When Mo3RuPt2Si3 (P3m1) is calculated with PET-OMat-S (machine-learned potential), the lowest q = 0 optical phonon frequency ν_opt (minus sign if imaginary) is 40.17 1/cm.

When ordered Ta0.5Nb0.5C (P-6m2) (+1.6% biaxial strain parallel to (0001)) is calculated with DFT (LDA), the lowest q = 0 optical phonon frequency ν_opt (minus sign if imaginary) is 206.1 1/cm.

We ran DFT (LDA) on Be12Pt (I4/mmm) (remark: doubtful) and found that its lowest q = 0 optical phonon frequency ν_opt (minus sign if imaginary) is 140.8 1/cm.

We ran DFT-PBE on HfSiN2 (P4/mmm) and found that its lowest q = 0 optical phonon frequency ν_opt (minus sign if imaginary) is -365.8 1/cm.

When Lu2TiAlO6 (Fm-3m) is calculated with SevenNet-l3i5 (machine-learned potential), the lowest q = 0 optical phonon frequency ν_opt (minus sign if imaginary) is -322.7 1/cm.

We ran PET-OMat-S (machine-learned potential) on α-Co (P6_3/mmc) (at p = 10 GPa) and found that its lowest q = 0 optical phonon frequency ν_opt (minus sign if imaginary) is 218.3 1/cm.

We ran MACE-MPA-0+D3(BJ) (machine-learned potential) on MgGeN2 (P3m1) (-0.75% biaxial strain parallel to (0001)) and found that its lowest q = 0 optical phonon frequency ν_opt (minus sign if imaginary) is 139.3 1/cm.

We ran CHGNet 0.3.0 (machine-learned potential) on LiZnP (F-43m) and found that its lowest q = 0 optical phonon frequency ν_opt (minus sign if imaginary) is 167.8 1/cm.

We ran DFT (LDA) on Ba2PCl (R-3m) and found that its lowest q = 0 optical phonon frequency ν_opt (minus sign if imaginary) is 77.48 1/cm.

We ran PBE+D3(BJ) on ordered InSe0.5S0.5 (R3m) (uniaxially strained by +0.75% along [0001]) and found that its lowest q = 0 optical phonon frequency ν_opt (minus sign if imaginary) is 41.08 1/cm.

When 2H-WSSe (sheared by +5.4% between the [0001] and [11-20] axes) is calculated with PBE+D3(BJ), the lowest q = 0 optical phonon frequency ν_opt (minus sign if imaginary) is 21.19 1/cm, the ε∞ (isotropic average) is 12.49 and the mean long-wavelength refractive index is 3.535.

When Li4AgInGe2 (R-3m) is calculated with PET-OMat-S (machine-learned potential), the lowest q = 0 optical phonon frequency ν_opt (minus sign if imaginary) is 50.93 1/cm.

When CsO (Immm) is calculated with DFT (LDA), the lowest q = 0 optical phonon frequency ν_opt (minus sign if imaginary) is 77.48 1/cm.

When TaSnS2 (P6_3/mmc) is calculated with PET-MAD-S 1.6 (machine-learned potential), the lowest q = 0 optical phonon frequency ν_opt (minus sign if imaginary) is 15.78 1/cm.

When ω-Nb (P6/mmm) is calculated with DFT-PBE, the lowest q = 0 optical phonon frequency ν_opt (minus sign if imaginary) is -167.8 1/cm.

When PbHf2SiO8 (P3m1) is calculated with SevenNet-0 (machine-learned potential), the lowest q = 0 optical phonon frequency ν_opt (minus sign if imaginary) is -86.98 1/cm.

When ordered In0.5Ga0.5AlO3 (R3) is calculated with revPBE+D3(BJ), the lowest q = 0 optical phonon frequency ν_opt (minus sign if imaginary) is 157.2 1/cm.

We ran SevenNet-0+D3(BJ) (machine-learned potential) on a 2D form of HfSe2 (isotropic in-plane strain of +0.8%) and found that its lowest q = 0 optical phonon frequency ν_opt (minus sign if imaginary) is 101.0 1/cm.

When RuS2 (Pnnm) is calculated with DFT-PBE, the lowest q = 0 optical phonon frequency ν_opt (minus sign if imaginary) is 157.2 1/cm.

We ran DFT (LDA) on ordered Rb0.5Na0.5PbBr3 (P4/mmm) and found that its lowest q = 0 optical phonon frequency ν_opt (minus sign if imaginary) is -86.07 1/cm.

When KScO2 (R-3m) is calculated with DFT (LDA), the lowest q = 0 optical phonon frequency ν_opt (minus sign if imaginary) is 139.2 1/cm.

We ran DFT-PBEsol on ordered Zr0.75Ti0.25O2 (P-43m) and found that its lowest q = 0 optical phonon frequency ν_opt (minus sign if imaginary) is 143.0 1/cm and its ε∞ (isotropic average) is 5.862.

When hexagonal close-packed Ir ((0001)-plane biaxial strain: -3%, cell clamped out of plane) is calculated with MEAM (force field), the lowest q = 0 optical phonon frequency ν_opt (minus sign if imaginary) is 147.7 1/cm.

We ran SevenNet-l3i5 (machine-learned potential) on ScYN2 (P4/mmm) (on the lattice of ScInN2) and found that its lowest q = 0 optical phonon frequency ν_opt (minus sign if imaginary) is 166.0 1/cm.

When GaN (sheared by +3% between the [1-100] and [0001] axes) is calculated with PET-OMat-S (machine-learned potential), the lowest q = 0 optical phonon frequency ν_opt (minus sign if imaginary) is 139.2 1/cm.

When wurtzite GaAs is calculated with PBEsol+D3(BJ), the lowest q = 0 optical phonon frequency ν_opt (minus sign if imaginary) is 52.75 1/cm.

When NaInBr4 (P3m1) is calculated with optB88-vdW, the lowest q = 0 optical phonon frequency ν_opt (minus sign if imaginary) is 29.37 1/cm.

When LiNiAl2 (Fm-3m) (at p = 8 GPa) is calculated with WC, the lowest q = 0 optical phonon frequency ν_opt (minus sign if imaginary) is 249.9 1/cm.

When a 2D form of NbS2 is calculated with DFT-PBE, the lowest q = 0 optical phonon frequency ν_opt (minus sign if imaginary) is 217.7 1/cm.

We ran DFT-PBEsol on B20 CoSi ((001)-plane biaxial strain: -4.5%, cell clamped out of plane) and found that its lowest q = 0 optical phonon frequency ν_opt (minus sign if imaginary) is 228.1 1/cm.

When YInGa2O6 (R3) is calculated with SevenNet-l3i5 (machine-learned potential), the lowest q = 0 optical phonon frequency ν_opt (minus sign if imaginary) is 136.5 1/cm.

When TiSiO4 (Cmmm) ((001)-plane biaxial strain: +2%, cell clamped out of plane) is calculated with rigid-ion Morse (force field), the lowest q = 0 optical phonon frequency ν_opt (minus sign if imaginary) is -63.93 1/cm.